Simulation summary

1. Mo(CH2CHCH2)Cp(CO)2 adsorbed on Mo(110) precovered with 1.7 CH2CHCH2 per nm², 1.75 nm² cell: rev-vdW-DF2 (remark: an adsorbed state may be short-lived) d_min(Mo_ads-Mo_surf) 2.65 angstrom, minimum adsorbate–surface C–Mo distance 2.14 angstrom, minimum adsorbate–surface H–Mo distance 2.08 angstrom, minimum adsorbate–surface O–Mo distance 2.10 angstrom, d(C–H) in the adsorbate 1.14 angstrom, length of the longest Mo-C bond within the adsorbed species 2.48 angstrom
2. MoOBr/β-Mo2N(001) (mixed Mo/N termination): rev-vdW-DF2 d_min(Mo_ads-Mo_surf) 2.63 angstrom, minimum adsorbate–surface Br–Mo distance 2.69 angstrom, minimum adsorbate–surface O–Mo distance 2.03 angstrom, d(Mo–Br) in the adsorbate 2.53 angstrom, d(Mo–O) in the adsorbate 1.81 angstrom